DFT results

At the HSE06 on r²SCAN geometries level, an In atom (bonded to 6 O at 2.04 to 2.29 Å) in amorphous In-Ga-Zn oxide (In:Ga:Zn = 3:1:2) (defect-free, quenched sample 7) (remark: such values missed their lab check, which had only other elements; a learned potential made the glass) shows a quadrupole coupling constant C_Q of ¹¹⁵In of -278 MHz.
At the LAK on r²SCAN geometries level, an In atom (bonded to 6 O at 2.05 to 2.57 Å) in amorphous In-Zn-O with In:Zn = 1:3 (quenched sample no. 3, free of defects) (remark: such values missed their lab check, which had only other elements; a learned potential made the glass) shows a quadrupole coupling constant C_Q of ¹¹⁵In of -294 MHz.
At the LAK on r²SCAN geometries level, an In atom (bonded to 6 O; 3.89 Å from the defect) at an O vacancy holding two H (charge 0; as two H on metals; the missing O was bonded to 4 In and 1 Zn; nearest metals Zn at 1.7 Å, In at 2.4 Å, In at 2.6 Å, In at 2.7 Å and In at 2.7 Å) in amorphous In-Zn-O with In:Zn = 5:1 (remark: such values missed their lab check, which had only other elements; a learned potential made the glass) shows a quadrupole coupling constant C_Q of ¹¹⁵In of 202 MHz.
According to LAK on r²SCAN geometries, an In atom (bonded to 6 O; 3.30 Å from the defect) at an O vacancy holding two H (charge 0; as two H on metals; the missing O was bonded to 2 In and 1 Zn; nearest metals In at 2.0 Å, In at 2.4 Å, Zn at 3.2 Å, Ga at 3.3 Å and Ga at 3.6 Å) in amorphous InGaZnO4 (remark: such values missed their lab check, which had only other elements; a learned potential made the glass) has a quadrupole coupling constant C_Q of ¹¹⁵In of -215 MHz.
According to HSE06 on r²SCAN geometries, an In atom (bonded to 5 O; to 6 O without the defect; 2.97 Å from the defect) at interstitial H (charge -1; as H on metal; nearest metals Ga at 1.5 Å, In at 3.0 Å, In at 3.0 Å, Ga at 3.1 Å and Ga at 3.2 Å) in amorphous In-Ga-O with In:Ga = 1:2 (remark: such values missed their lab check, which had only other elements; a learned potential made the glass; usually not the lowest form at this charge) has a quadrupole coupling constant C_Q of ¹¹⁵In of -325 MHz.
According to HSE06 on r²SCAN geometries, an In atom (bonded to 6 O at 2.13 to 2.25 Å) in amorphous In-Zn-O with In:Zn = 2:1 (quenched sample no. 2, free of defects) (remark: such values missed their lab check, which had only other elements; a learned potential made the glass) has a quadrupole coupling constant C_Q of ¹¹⁵In of 167 MHz.
At the LAK on r²SCAN geometries level, an In atom (bonded to 5 O at 2.06 to 2.40 Å) in a-InGaZnO (In:Ga:Zn = 2:2:1) (quenched sample no. 3, free of defects) (remark: such values missed their lab check, which had only other elements; a learned potential made the glass) shows a quadrupole coupling constant C_Q of ¹¹⁵In of -295 MHz.
At the LAK on r²SCAN geometries level, an In atom (bonded to 6 O at 2.08 to 2.37 Å) in a-InGaZnO (In:Ga:Zn = 1:2:1) (quenched sample no. 1, free of defects) (remark: such values missed their lab check, which had only other elements; a learned potential made the glass) shows a quadrupole coupling constant C_Q of ¹¹⁵In of 225 MHz.
At the DFT (r2SCAN) level, an In atom (bonded to 6 O at 2.05 to 2.47 Å) in a-InGaZnO (In:Ga:Zn = 3:1:1) (quenched sample no. 1, free of defects) (remark: such values missed their lab check, which had only other elements; a learned potential made the glass) shows a quadrupole coupling constant C_Q of ¹¹⁵In of 290 MHz and a quadrupole asymmetry parameter η of 0.83.
According to r²SCAN with semicore states, an In atom (bonded to 6 O at 2.13 to 2.38 Å) in amorphous In-Ga-O with In:Ga = 3:1 (quenched sample no. 1, free of defects) (remark: such values missed their lab check, which had only other elements; a learned potential made the glass) has a quadrupole coupling constant C_Q of ¹¹⁵In of -245 MHz.
According to LAK on r²SCAN geometries, an In atom (bonded to 6 O; 3.64 Å from the defect) at an O vacancy holding one H (charge -1; as H on metal; the missing O was bonded to 1 In, 2 Ga and 1 Zn; nearest metals Zn at 1.5 Å, Ga at 1.8 Å, Ga at 2.1 Å, Zn at 2.6 Å and In at 3.6 Å) in a-InGaZnO (In:Ga:Zn = 2:3:1) (remark: such values missed their lab check, which had only other elements; a learned potential made the glass; metals trap two of the electrons, and in HSE06 such forms are almost never as stable as charge +1) has a quadrupole coupling constant C_Q of ¹¹⁵In of -162 MHz.
At the DFT (r2SCAN) level, an In atom (bonded to 5 O and 1 H; to 6 O without the defect; 2.04 Å from the defect) at an O vacancy holding one H (charge +1; as H on metal; the missing O was bonded to 2 In and 1 Ga; nearest metals Ga at 1.8 Å, In at 2.1 Å, In at 2.2 Å, Ga at 3.1 Å and Ga at 3.2 Å) in a-InGaZnO (In:Ga:Zn = 1:3:2) (remark: such values missed their lab check, which had only other elements; a learned potential made the glass; the sign means little, as η is near 1) shows a quadrupole coupling constant C_Q of ¹¹⁵In of 126 MHz and a quadrupole asymmetry parameter η of 0.99.